DFT results

- amorphous Al2O3 on an amorphous InGaZn4O7 substrate, Ga atom (bonded to 4 O at 1.83 to 1.90 Å; 3.0 Å from the defect's centre; 3.5 Å into the amorphous InGaZn4O7 from the interface) at an O vacancy (charge +2; 1.0 Å into the amorphous InGaZn4O7 from the interface) in a stack: r2SCAN ΔSCF on HSE06 geometries (remark: atoms' shifts narrowly missed their lab check; one small model of the interface; includes a wider rearrangement of the stack) Ga 2p BE shift vs. the same atom without the defect -0.01 eV
- a-In–Ga–Zn–O with cation ratio In:Ga:Zn = 3:1:1, In atom (neighbours O at 2.07, 2.14, 2.15, 2.19 and 2.34 Å; nearest metal In at 3.29 Å; 2.66 Å from the defect) at an O vacancy (charge +2; the missing O was bonded to 4 In; nearest metals In at 2.2 Å, In at 2.6 Å, In at 2.7 Å, In at 3.1 Å and In at 3.6 Å): HSE06 on r2SCAN geometries (remark: such values missed their lab check, which had only other elements; a learned potential made the glass) quadrupole coupling constant C_Q of ¹¹⁵In 152 MHz, electric-field-gradient (EFG) asymmetry η 0.41
- abstraction RhH(CO)4(g) + F(g) → Rh(CO)4(g) + HF(g): transition-state theory with Eckart tunneling on ωB97M-V//ωB97X-D3(BJ) (remark: not checked against measurements; in ωB97M-V at 300 °C it's limited by collisions, so only an upper bound; overstated, as the saddle lies below the reactants) decadic logarithm of the reaction rate constant in cm³ per molecule per second at 100 °C in the high-pressure limit -9.3, decadic logarithm of the reaction rate constant in cm³ per molecule per second at 200 °C in the high-pressure limit -9.2, decadic logarithm of the reaction rate constant in cm³ per molecule per second at 300 °C in the high-pressure limit -9.2, decadic logarithm of the reaction rate constant in cm³ per molecule per second at 400 °C in the high-pressure limit -9.1
- tantalum nitride in P-62m, no. 189, Cd impurity, rich limits from the elemental reference phases or the onset of spontaneous vacancy formation, neglecting secondary compound phases: PBEsol on r2SCAN geometries (remark: not checked against measurements; may not be converged with the cell's size; this route is in doubt) equilibrium activation energy for diffusion by the interstitial mechanism, relative to its most stable site (Ta-rich limit) 9.65 eV, equilibrium activation energy for diffusion by the interstitial mechanism, relative to its most stable site (N-rich limit) 12.34 eV
- hydrolysis of the Si–Br bond in Si(SiH3)3–Br (a cluster model of halogen-etched silicon) in aqueous solution, no further explicit waters, etchant at 1 mol/L, direct path with no adduct: PBE0-D3(BJ)/SMD//B3LYP-D4 (remark: this method missed its lab check) Gibbs energy change ΔG for forming the prereaction complex from the separated reactants at 25 °C 19.5 kJ mol⁻¹, Gibbs energy ΔG of the post-reactive complex relative to the reactants at infinite separation (25 °C) 45.3 kJ mol⁻¹
- O-covered Ir(111) (0.25 ML, fcc sites, 2×2), surface Ir atom (bonded to 9 Ir, and to C and Cr of the adsorbate; 1.2 Å below the adsorbate-free surface's top heavy atom) beside reacted Cr(CO)6 (split into C4CrO4 (on Ir), CO2 (with O from the slab, with no bond to the surface) and CO (on Ir)), at a coverage of 0.98/nm²: r2SCAN ΔSCF on r2SCAN+rVV10 geometries (remark: its lab check passed, but had no case like this; other products may be lower) EB(Ir 4f7/2) (EF = 0, calibrated to one experimental line) 60.75 eV, Ir 4f7/2 CLS relative to the substrate component -0.06 eV, Ir 4f7/2 XPS shift due to initial-state effects, measured from the substrate's own peak -0.19 eV, Ir 4f7/2 final-state shift vs. the substrate line 0.13 eV
- a-In–Ga–Zn–O with cation ratio In:Ga:Zn = 5:1:3, O atom (bonded to 1 In and 3 Zn; 3.78 Å from the defect) at an O vacancy holding one H (charge -1; as H on metal; the missing O was bonded to 1 In, 1 Ga and 1 Zn; nearest metals Zn at 1.5 Å, In at 2.1 Å, Ga at 2.5 Å, Zn at 3.3 Å and Zn at 3.4 Å): HSE06 on r2SCAN geometries (remark: such values missed their lab check; a learned potential made the glass; it may ionize in a larger cell; metals trap two of the electrons, and in HSE06 such forms are almost never as stable as charge +1; the sign means little, as η is near 1) ¹⁷O C_Q -1.53 MHz
- surface reaction Cu(hfac)(cod)* -> Cu(cyclo[CCH2CH2CHCHCH2CH2CH])(hfac)* + H* over the Al-terminated (001) surface of θ-phase CuAl2 precovered with 1.6 CH3CH(CH2)CH3 per nm², 1.83 nm² cell, cod: 1,5-cyclooctadiene, hfac: hexafluoroacetylacetonate: harmonic transition-state theory on RPBE//rev-vdW-DF2 (remark: the layer has a lower arrangement that the search missed; the barrier may be too high, as the path starts above the reactants' lowest state; the barrier may be too low, as DFT didn't follow the whole path; may be too fast, as any rise to the separated fragments isn't counted) log10 of the probability of reaction per impinging gas molecule at 300 °C, provided the layer does not block it -10.9
- PbSe in Fm-3m, cleavage on the (110) plane, with a stepped cut in a cell of 6.18 × 8.74 Å: PBEsol on rescaled r2SCAN geometries (remark: not checked against measurements) relaxed cleavage energy (sum over both faces, most stable structure found in r2SCAN) 0.729 J m-2
- an extra Ta atom in amorphous InGaZnO4, charge +5, mean over cells: PBEsol on r2SCAN geometries (remark: not checked against measurements; a learned potential made the glass; a saddle is unconfirmed; a lower path may be missing) barrier to diffuse 10 Å from its lowest-energy site 5.62 eV
- amorphous In-Zn-O with In:Zn = 1:3, O atom (neighbours Zn at 1.86 Å (which has 3 O), Zn at 1.95 Å (4 O), Zn at 2.02 Å (4 O), Zn at 2.12 Å (5 O); 2.69 Å from the defect) at an O vacancy (charge +2; the missing O was bonded to 1 In and 3 Zn; nearest metals Zn at 2.2 Å, Zn at 2.4 Å, Zn at 2.4 Å, In at 2.6 Å and Zn at 3.1 Å): HSE06 on r2SCAN geometries (remark: such values missed their lab check; a learned potential made the glass) ¹⁷O C_Q 3.44 MHz, electric-field-gradient (EFG) asymmetry η 0.77
- gaseous Rh(CH3CH2O)F5: ωB97X-D3(BJ) (remark: spin-contaminated; a ground state's spin is unsure; a species has a lower, rearranged form) permanent electric dipole moment (μ) 7.09 D